Computed values

r²SCAN run on Ba3Hf2O7 (space group I4/mmm, tetragonal), barium-site yttrium (9-fold site), 1 in 6 finished: M_tot per cell = 0.997 μB, largest local magnetic moment (spin contribution) = 0.234 μB
HISS run on RbAgC2(110) slab (space group P4/mmm, tetragonal), 15.8 Å film finished: computed band gap = 3.9 eV
HSE06 run on Fr2PtI6, thin (111)-oriented layer, about 13 Å thick (on the ordered crystal's own axes), with Rb for the outermost Fr finished: electron affinity (EA) = 4.6 eV
B3LYP run on YLu3S4Te2 (space group C2, monoclinic) finished: computed band gap = 2.9 eV
r²SCAN run on monoclinic NiCo2Se4(001) slab (space group C2/m, monoclinic), 5.3 Å film finished: mean nearest-neighbour (NN) spacing = 2.212 Å, film thickness t from the outermost nuclear positions = 4.303 Å, minimum nearest-neighbour distance = 2.184 Å
PBEsol run on La2Ni2GeSi (space group P-6m2, hexagonal) finished: enthalpy of formation = -0.7 eV/atom
LDA run on In2Ga4Te3SSe2 (space group Cm, monoclinic) (remark: doubtful: it includes the strain energy of another functional's geometry) finished: InGa2Te2Se–InGa2S2Se mixing energy (Cm endmembers as reference) = 13.84 meV atom⁻¹
PBEsol run on zinc blende ZnO, oxygen-site bromine, 1 in 16 (remark: doubtful) finished: energy of substitution = 2.6 eV
OFR2 run on Pb3Zr2TiO9 (space group Amm2, orthorhombic), zirconium-site tantalum, 1 in 4 (remark: doubtful: it includes the strain energy of another functional's geometry) finished: energy of substitution = 2.0 eV
HSE06 run on InGa3AlP3As2 (space group C222, orthorhombic) finished: computed band gap = 2.0 eV
r²SCAN run on In3Al4AsSb6 (space group Cm) finished: a = 7.683 Å, lattice constant b = 4.435 Å, unit-cell parameter c = 25.51 Å
revTPSS run on AlIrCo4 (space group F-43m) finished: N(E) within ~0.4 eV of EF = 1.107 states/eV per atom, degree of spin polarisation around EF = -64.69 %, largest local magnetic moment (spin contribution) = 1.621 μB
PBEsol run on CaAu2Al (space group Pnma, orthorhombic) finished: average volume per atom = 20 Å3/atom
r²SCAN-L run on RbH4VO2F4 (space group C2/c, monoclinic), neutral hydrogen-site vacancy (site 2 of 2), 24-atom cell finished: M_tot per cell = 3 μB, largest local magnetic moment (spin contribution) = 1.809 μB
r²SCAN run on Pt2Si (space group P-62m), Ni substituting for Pt (11-fold site), 5.56% Ni finished: N(E) within ~0.4 eV of EF = 0.201 states/eV per atom
r²SCAN run on CoPdNi3(11-20) slab (space group R3m, rhombohedral), 5.1 Å film finished: N(E) within ~0.2 eV of EF = 0.806 states/eV per atom, degree of spin polarisation around EF = -58.78 %, largest local magnetic moment (spin contribution) = 2.104 μB